Computed values

With MACE-MPA-0 (machine-learned potential), we obtain for Cs₃TaO₄(100) surface (#121) (9.2 Å film) a surface energy σ of 0.41 J m⁻².
Calculations on a neutral Ag vacancy defect (Vac_{Ag}) in HfAuAg (#129) (24-atom cell) with vdW-DF-cx yield a N(E) within ~0.4 eV of EF of 0.424 states/eV per atom.
Calculations on Au₈Sn(001) surface (#139) (6.1 Å film) with r2SCAN meta-GGA yield a N(E) within ~0.2 eV of EF of 0.266 states/eV per atom.
Calculations on A15 V₃Au with WC yield a N(E) within ~0.4 eV of EF of 1.423 states/eV per atom.
Calculations on Br substituting for S in SnGeSSe3 (P21/m) (1 in 4) with rVV10 yield a calculated E_LUMO − E_HOMO of 0.000 eV.
With vdW-DF-cx, we obtain for an isolated sheet of Ti₂Sn₃S₄Se₆ (#8) (2 layers) an E_vac − E_VBM of 5.93 eV.
Calculations on Na₂MgZrSe₄ (#10) with DFT (PBEsol) yield an atomic volume of 22.7 A^3/atom.
Calculations on a (010)-cut slab of ScTiGe₄ (about 9 Å thick (on the ordered crystal's own axes), with La for the outermost Sc) with HSE06 hybrid DFT yield a N(E) within ~0.2 eV of EF of 0.384 states/eV per atom, a spin polarization near the Fermi level of -10.79 % and a largest local magnetic moment (spin contribution) of 0.544 μB.
With HSE06 hybrid DFT, we obtain for Bi substituting for Mn in MnAl (Pm-3m) (1 in 16) a N(E) within ~0.4 eV of EF of 0.349 states/eV per atom, a spin polarization near the Fermi level of -48.97 % and a largest local magnetic moment (spin contribution) of 4.102 μB.
Calculations on a neutral La vacancy defect (Vac_{La}) (next to 3 P and 3 Te) in La₈P₃NTe₄ (#166) (32-atom cell, from the pure elements) with PET-OMat-S (machine-learned potential) yield a defect formation enthalpy ΔHf of 3.56 eV.
With DFT (PBEsol), we obtain for Zn incorporated on the Fe sublattice (Zn_{Fe}) in MnFeSi₂ (#123) (1 in 8) a N(E) within ~0.4 eV of EF of 0.682 states/eV per atom.
With SCAN, we obtain for ordered PbIn₁.₅Ga₀.₅O₄ (#166) (remark: doubtful: it includes the strain energy of another functional's geometry) a mixing enthalpy with respect to Fd3̄m PbIn₂O₄ and Fd3̄m PbGa₂O₄ of -13.48 meV per atom.